Simulation summary

[HSE] V_Ga near the interface of pseudomorphic In0.5Ga0.5As on InP(001), 2.3 Å into the In0.5Ga0.5As from interface 1, site bonded to 4 As (remark: one site in one model; the defect moves or rebonds away from this site): net spin moment of the cell at charge 0 = 1 Bohr magnetons, smallest As-As interatomic distance across the vacant site (charge state 0) = 2.49 Å, largest Hirshfeld atomic magnetic moment, on In, in charge state 0 = 0.26 Bohr magnetons
[HSE] a Si dangling bond (backed by two C and one N) with added NH2 near the interface of nitrided SiO2 on 4H-SiC(11-20), 0.7 Å into the 4H-SiC from interface 2 (remark: one site in one model; its depth differs with its charge): net spin moment of the cell at charge 0 = 0.00 Bohr magnetons
[HSE] near-interfacial O_i defect in an a-HfO2/a-InGaZnO4 stack, 3.8 Å into a-HfO2 from interface 1, q = +2: 3 Hf neighbours, q = -2: 1 Ga + 2 Hf + 1 In neighbours (remark: one site in one model; its depth differs with its charge): net spin moment of the cell at charge -2 = 0.00 Bohr magnetons, length of the shortest bond formed by the O atom, with Ga, charge state -2 = 1.942 Å, IAO charge of the O atom, charge state -2 = -0.82 e
[HSE] C on O's site with added H near the interface of amorphous SiO2 on amorphous InGaZnO4, 2.5 Å into the amorphous InGaZnO4 from interface 2 (remark: one site in one model; the passivant doesn't stay bonded at the defect; its depth differs with its charge): net spin moment of the cell at charge +5 = 0.00 Bohr magnetons
[HSE] substitutional magnesium (Mg_Al) near the interface in an amorphous Al2O3-on-InGa3Zn2O8 stack, both layers amorphous, at a depth of 0.0 Å in amorphous InGa3Zn2O8 from interface 1, 5-fold coordinated by O (remark: one site in one model): net spin moment of the cell at charge +1 = 0.00 Bohr magnetons, length of the shortest bond formed by the Mg atom, with O, charge state +1 = 1.874 Å, IAO charge of the Mg atom, charge state +1 = 1.71 e
[HSE06-D3(BJ) on r²SCAN+rVV10 geometries] one O atom on free-standing graphene with a trivacancy, at the landing position (remark: bonds of the sheet break open; an electronic state is unsure; the spin state depends on the k-mesh): net spin magnetisation = 0.00 Bohr magnetons, size of the largest atomic magnetic moment antiparallel to the main moment, integrated over its PAW sphere = 0.14 Bohr magnetons, m_max in the PAW sphere = 0.58 Bohr magnetons
[HSE] C_O with added H near the a-HfO2/a-InGaZn4O7 interface, within non-crystalline InGaZn4O7, 3.7 Å from interface no. 1 (remark: one site in one model): net spin moment of the cell at charge +4 = 1 Bohr magnetons, largest Hirshfeld atomic magnetic moment, on C, in charge state +4 = 0.34 Bohr magnetons
[HSE] O vacancy with Mg in place of Hf beside it near the interface of amorphous HfO2 on amorphous SiO2, within non-crystalline HfO2, 0.3 Å from interface no. 1 (remark: one site in one model): net spin moment of the cell at charge -1 = 1 Bohr magnetons, largest Hirshfeld atomic magnetic moment, on Si, in charge state -1 = 0.49 Bohr magnetons
[HSE] regular Si atom (as a self-trapping site) near the interface of La-doped HfO2/SiO2 on Si(001), 1.6 Å into the amorphous SiO2 from interface 2, the first interface of SiO2 with HfO2, at a site bonded to 4 O (remark: one site in one model): net spin moment of the cell at charge 0 = 0.00 Bohr magnetons
[HSE] N dangling bond (backed by three Ga) with added OH near the interface of Al2O3 on GaN(0001), N-face GaN(000-1)/Al2O3, interface no. 2, 1.3 Å on the GaN side (remark: one site in one model; its depth differs with its charge): net spin moment of the cell at charge 0 = 0.00 Bohr magnetons
[HSE06-D3(BJ) on r²SCAN+rVV10 geometries] isolated N atom on unsupported graphene containing an SW(55-77) defect, at its deepest site (remark: bonds of the sheet break open; new bonds form within the sheet): net spin magnetisation = 1 Bohr magnetons
[HSE06+D3(BJ)] V_O near the a-HfO2/1L-MoS2 interface, at a depth of 6.1 Å in amorphous HfO2 from interface 2, 3-fold coordinated by Hf (remark: one site in one model): net spin moment of the cell at charge 0 = 0.00 Bohr magnetons, smallest Hf-Hf interatomic distance across the vacant site (charge state 0) = 3.31 Å